Calculated properties

With r²SCAN, we obtain for an O atom (neighbours Ga at 1.85 Å (which has 4 O), Zn at 1.95 Å (4 O), In at 2.01 Å (5 O)) in amorphous InGaZnO4 of low density (5.24 g/cm³) (defect-free, quenched sample 6) (remark: not checked against measurements; a learned potential made the glass) an initial-state O 1s binding-energy shift (relative to its element's mean in the defect-free film) of -0.61 eV.

With r²SCAN, we obtain for an O atom (bonded to 1 In, 1 Ga and 1 Zn; 3.86 Å from the defect) at interstitial H (charge +1; as a hydroxyl; nearest metals Ga at 2.4 Å, Zn at 2.5 Å, Ga at 3.2 Å, In at 3.3 Å and In at 3.6 Å) in amorphous InGaZnO_x (In/Ga/Zn molar ratio 1/1/2) (remark: not checked against measurements; a learned potential made the glass; without the cell's charged background, about 0.2 eV higher per unit of positive charge; with the core hole its sign may differ) an initial-state O 1s binding-energy shift (relative to its element's mean in the defect-free film) of -0.12 eV and an initial-state O 1s binding-energy shift (relative to the same atom without the defect) of 0.10 eV.